Calculated properties

According to DFT-r2SCAN, a random alloy of RhIn0.733Ga0.267 (space group Pm-3m) has a mixing energy per atom (ΔE_mix) of 26.8 meV/atom, a symmetric Margules parameter W of 0.274 eV per shared site, a crystallographic density D_x of 10.87 g/cm3 and an excess volume relative to Vegard's law of 0.7 %.
According to DFT-r2SCAN, the trigonal BaAg₂MgV₂O₈(0001) surface (space group #147) (top layer half a plane of Ba, then O) has a surface LUMO depth below the bulk conduction band minimum of 0.24 eV and a half the trace of the surface stress tensor (tensile positive) of 0.6 N/m.
According to DFT-r2SCAN, the tetragonal Mn₃Ge(112) surface (space group #139) (top layer Mn₃Ge, then Mn₃Ge) has a vacuum work function of 4.40 eV.
At the r2SCAN+rVV10 level, SnGeTe2 (space group R3m) shows a density of states at the Fermi level with spin-orbit coupling of 0.014 per eV per atom.